Computed values

crystal, space group, system, functional, remark, result
"H2O on amorphous Si3N4 bearing F and NH at 4.3 and 4.3 per nm², respectively", -, "coverage 0.86 per nm², reacted: split into OH (on Si) and H (on N), 1 O-H bond opened", ωB97M-V//r2SCAN+rVV10, "not checked against measurements; one small patch, and a learned potential made the glass; the surface is metastable, as it has a lower form; other products may be lower", reactive adsorption energy from the gas (negative if exothermic) -1.65 eV
low-density a-InGaZnO4 (ρ = 5.24 g/cm³), -, "O atom (bonded to 1 In and 2 Ga at 1.81 to 2.20 Å), defect-free, quenched sample 3", LAK on r2SCAN geometries, "such values missed their lab check; a learned potential made the glass; the sign means little, as η is near 1", C_Q (e²qQ/h) of ¹⁷O 4.33 MHz
copper (Cu), Fm-3m, Mg_Cu at the (111) CTB, r2SCAN meta-GGA, this method missed its lab check, "change in fault energy per 1% of sites, estimated for a dilute random solid solution -1.1 mJ/m²"
the reaction Ir(CH2CHCH2)3(g) → Ir(s) + 2 CH2CCH2(g) + 3/2 C2H2(g) + 2 H2(g), -, -, RPBE//rev-vdW-DF2, "this method missed its lab check, putting depositions too far uphill", ΔE_elec of reaction 4.74 eV; reaction Gibbs energy at 200 °C with all gaseous species at partial pressures of 1 bar 0.73 eV; reaction Gibbs energy at 300 °C with all gaseous species at partial pressures of 1 bar 0.03 eV; reaction Gibbs energy at 400 °C with all gaseous species at partial pressures of 1 bar -0.66 eV
"dried amorphous SiO2 surface with strained, exposed Si and a free OH density of 1.4 nm⁻²", -, "surface Si atom (bonded to 3 O, and to Cl of the adsorbate; 1.2 Å below the adsorbate-free surface's top heavy atom) beside reacted AlCl3 (split into AlCl2 (on O) and Cl (on Si)), coverage 0.69 per nm²", r2SCAN on r2SCAN+rVV10 geometries, "one small patch, and a learned potential made the glass; the surface is metastable, as it has a lower form; other products may be lower", "ground-state Bader charge of Si 3.16 e; final-state partial charge on Si from Bader analysis, including the charge of the core hole 3.21 e"
gaseous AsMe2Ph, -, name: dimethyl(phenyl)arsine, ωB97M-V//ωB97X-D3(BJ), -, As 4p contribution to the orbital from which the electron is removed in vertical ionisation 62 %; C 2p contribution to the orbital from which the electron is removed in vertical ionisation 15 %; As 4s contribution to the orbital from which the electron is removed in vertical ionisation 13 %; H 1s contribution to the orbital from which the electron is removed in vertical ionisation 7 %; hole-orbital RMS radius (vertical ionisation) 1.8 Å
reaction of aqueous HF2⁻ with the arsenic-doped oxide model cluster SiF3-OAs(OH)2 that breaks the Si–O bond, -, "3 further explicit waters, etchant at 1 mol/L, associative path", PBE0-D3(BJ)/SMD//B3LYP-D4, "this method missed its lab check; in ωB97M-V/SMD it lies below a neighboring minimum, so is no barrier from that side", "Gibbs free energy change from the isolated reactants to the fifth transition state, which involves 3 hydrogen transfers, at 25 °C -19.1 kJ mol⁻¹"
silicon (Si), Fd-3m, "cleavage fracture on a (111) plane decorated with As_Si substitutional defects, 1.95 As per nm² or 1 per 4 primitive cells of the plane, neutral cell, cut between atomic planes 2.36 Å apart", r2SCAN meta-GGA, on a k-mesh that may miss the band edges, calculated band gap at a rigid opening of 0.25 Å 0.00 eV; calculated band gap at a rigid opening of 0.45 Å 0.00 eV; calculated band gap at a rigid opening of 0.53 Å 0.00 eV; calculated band gap at a rigid opening of 0.65 Å 0.00 eV; calculated band gap at a rigid opening of 0.9 Å 0.00 eV; calculated band gap at a rigid opening of 1.4 Å 0.00 eV